Calculated properties

With DFT (r2SCAN), we obtain for the Ca1 Ge2 Zn3(110) surface in C2/m, no. 12 (7.8 Å film) a surface energy γ of 0.75 J/m^2. With DFT (r2SCAN), we obtain for C3 Nb4 Ta1 Ti1 in Cm, no. 8 a unit cell dimension a of 15.97 Å, a lattice parameter b of 3.149 Å and a cell length c of 4.965 Å. With r²SCAN+SOC, we obtain for the (100) surface of BaMgAg in P4/nmm (9.4 Å film) a surface energy γ of 0.54 J/m^2. With HSEsol, we obtain for the Ba1 F8 Mo2(010) surface in Immm, no. 71 (8.3 Å film) (remark: not the ground state) a highest spin magnetic moment among all atomic sites of 1.921 μ_B. Calculations on Ir2 Pd1 Ti3 in P4/mmm, no. 123 with DFT (r2SCAN) yield a density of states N(E) averaged over approximately EF ± 0.4 eV of 1.014 states/eV per atom. With hybrid DFT (HSE06), we obtain for a (110)-oriented film of Nb1 Pd3 Zr4 (about 7 Å thick, with Pt for the outermost Pd) a WF of 4.02 eV. With r²SCAN+rVV10, we obtain for Cu_Mn in Cr1 Mn1 Pd6 in P4/mmm, no. 123 (1 in 4) a density of states N(E) averaged over approximately EF ± 0.4 eV of 1.074 states/eV per atom, a spin polarisation of the electronic states near the Fermi level of 22.22 %, a total magnetization of the cell of 27.93 μ_B and a highest spin magnetic moment among all atomic sites of 4.307 μ_B. With EAM (force field), we obtain for FePtCu2 in I-4m2 (remark: without LO-TO splitting) a highest Γ-point phonon frequency of 271 cm-1. Calculations on Sb2 Sn1 Te5 in P1, no. 1 with MS-B86bl (remark: doubtful: it includes the strain energy of another functional's geometry) yield a formation energy per atom of -0.03 eV atom⁻¹. Calculations on a two-dimensional crystal of Cl2 O2 Pb2 Sr1 in C2/m, no. 12 (2 layers) with TASK yield a calculated bandgap energy of 4.10 eV. Calculations on the Ag1 Au5 Sc6(010) surface in Cmmm, no. 65 (7.2 Å film) with DFT (r2SCAN) yield a surface energy γ of 1.24 J/m^2. With hybrid DFT (HSE06), we obtain for the Ga2 Mn1 Pd1(110) surface in P4/mmm, no. 123 (7.9 Å film) a calculated bandgap energy of 0.00 eV. Calculations on L21 HfPd₂Sn with HISS yield a volume of 17.5 Å³/atom. Calculations on Au1 In2 Pd5 in I4/mmm, no. 139 with vdW-DF2 (remark: doubtful) yield a density of states N(E) averaged over approximately EF ± 0.4 eV of 0.444 states/eV per atom. Calculations on Ga1 H6 K2 Na1 in Fm3̄m, no. 225 with DFT-PBEsol yield a VRH Poisson's ratio of 0.194, a polycrystalline longitudinal elastic wave velocity vl of 5.074 km s⁻¹, an aggregate shear-wave velocity VS of 3.127 km s⁻¹ and an elastic Debye temperature θD of 438.1 K. With HSEsol, we obtain for the Au2 Rb2 Se1 Te1(010) surface in Amm2, no. 38 (3.5 Å film) (remark: doubtful: the cells may differ in a second way, such as a distortion that only some of them made, so their differences needn't come from the stated change) a CBM depth below vacuum of 2.35 eV.